First-principles data

| Compound | Symmetry | System | experiment | Method | Remark | Result |
|---|---|---|---|---|---|---|
| B-Ta2O5 | - | Pb_{Ta} center | - | DD-RSH-CAM | spin-orbit coupling matters here, and is left out; this method missed its lab check | transition level above valence band (0/-1) 1.85 eV; transition level below conduction band (0/-1) 3.80 eV; transition level above valence band (-1/-3) 4.03 eV; transition level below conduction band (-1/-3) 1.62 eV |
| wurtzite AlN | P63mc | Mn on Al's site, in its lowest form at each charge | - | HSE06 | not checked against measurements | transition level above valence band (+1/0) 1.32 eV; pressure coefficient of the transition level's height above the valence band (+1/0) 13 meV/GPa; pressure coefficient of the transition level's depth below the conduction band (+1/0) 31 meV/GPa |
| cubic diamond (C) | - | Fe_{i} center | - | G0W0 from r2SCAN + r2SCAN relaxation energies | a lower state may be missing; less sure for a partly filled d or f shell; the host's gap may be too narrow; not converged with the cell's size; not checked against measurements | transition level above valence band (-1/-2) 5.19 eV |
| C_Se in free-standing monolayer GaSe | - | - | - | HSE06 | the defect holds the carrier little better than the perfect sheet does; such values missed their lab check | transition level above valence band (-1/-2) 3.29 eV; transition level below conduction band (-1/-2) -0.45 eV; transition level relative to the vacuum level (-1/-2) -3.02 eV |
| nitrogen substituting for oxygen in amorphous indium gallium zinc oxide (In:Ga:Zn = 3:1:1) | - | at an O site with original In–O bond lengths of 2.09, 2.12 and 2.15 Å | - | r²SCAN | a learned potential made the glass; not checked against measurements, and a related check on crystals missed; one site in one model | transition level above valence band (+1/-1) 0.97 eV |
| N_Si in free-standing monolayer WSi2N4 | - | - | - | r2SCAN+rVV10 | an unsure charge correction; such values missed their lab check | transition level above valence band (-1/-2) 1.75 eV; transition level below conduction band (-1/-2) 0.49 eV; transition level relative to the vacuum level (-1/-2) -3.47 eV |
| beta-Si3N4 | P63/m | C_{Si}-H_{i} associate, total magnetization (μB): 0 for q = -1, 1 for q = -2 | - | HSE06 | it has rearranged away from the named sites; one charge is never the lowest (negative U) | transition level above valence band (-1/-2) 4.89 eV; transition level below conduction band (-1/-2) 0.87 eV |
| cubic BAs | F-43m | Zn_{i} center | - | r2SCAN with HSE06 band edges | a lower state may be missing | transition level above valence band (+2/+1) 1.21 eV; transition level below conduction band (+2/+1) 0.62 eV |
| an adatom of F on free-standing monolayer 1T-HfS2 | - | - | - | rev-vdW-DF2 | the same atoms are lower as another defect; such values missed their lab check | transition level above valence band (+1/-1) -0.15 eV; transition level below conduction band (+1/-1) 1.37 eV; transition level relative to the vacuum level (+1/-1) -6.67 eV |
| Si-I | - | S_{Si} center, ground-state configuration in each charge state | Si (Fd-3m): defect level below the conduction band 0.109 eV (for S, donor, neutral S, optical) | r²SCAN | - | transition level above valence band (+1/0) 0.57 eV; pressure coefficient of the transition level's height above the valence band (+1/0) -8 meV/GPa; pressure coefficient of the transition level's depth below the conduction band (+1/0) -10 meV/GPa |
| zinc-blende GaSb | F-43m | interstitial Na | - | DD-RSH-CAM + a hydrogenic model with r2SCAN's band mass | an unsure finite-size correction; a lower state may be missing; spin-orbit coupling matters here, and is left out; this method missed its lab check | transition level above valence band (+1/0) 1.01 eV; transition level below conduction band (+1/0) 0.00 eV |
| In_Bi in free-standing monolayer BiOCl | - | - | - | r2SCAN+rVV10 | such values missed their lab check | transition level above valence band (0/-2) 2.97 eV; transition level below conduction band (0/-2) 0.23 eV; transition level relative to the vacuum level (0/-2) -4.74 eV |
| sapphire (Al2O3) | - | V_{Al}-V_{O} associate, ground-state configuration in each charge state | - | HSEsol | not checked against measurements | transition level above valence band (+1/0) 1.19 eV; pressure coefficient of the transition level's height above the valence band (+1/0) -4 meV/GPa; pressure coefficient of the transition level's depth below the conduction band (+1/0) 54 meV/GPa |
| zincblende CdTe | F-43m | Sn_{Te} center | - | r2SCAN+rVV10 with HSE06 band edges + a polaron self-interaction correction | spin-orbit coupling matters here, and is left out; may be too deep; a charge may not be stable | transition level above valence band (-1/-2) 1.50 eV; transition level below conduction band (-1/-2) 0.07 eV |
| zinc-blende AlAs | F-43m | Nb on Al's site | - | DD-RSH-CAM | less sure for a partly filled d or f shell | transition level above valence band (+1/0) 0.69 eV; transition level below conduction band (+1/0) 1.54 eV |
| alpha-AlF3 | - | Si_{F} center | - | r2SCAN with HSE06 band edges | an unsure finite-size correction; the host's gap may be too narrow | transition level above valence band (+3/+2) 4.69 eV; transition level below conduction band (+3/+2) 5.83 eV; transition level above valence band (+2/+1) 5.02 eV; transition level below conduction band (+2/+1) 5.49 eV; transition level above valence band (-2/-3) 10.17 eV; transition level below conduction band (-2/-3) 0.34 eV |